Computed values

- ordered In0.5Al0.5BAs2 (space group R3m, rhombohedral): DFT (LDA) mean density of states in a window of roughly ±0.2 eV centred on EF 0.062 states/eV per atom
- VTiCN (space group R3m, rhombohedral), -0.5% uniaxial strain along [0001]: DFT-PBE mean density of states in a window of roughly ±0.2 eV centred on EF 0.402 states/eV per atom, ⟨vF⟩ 4.507 10⁵ m/s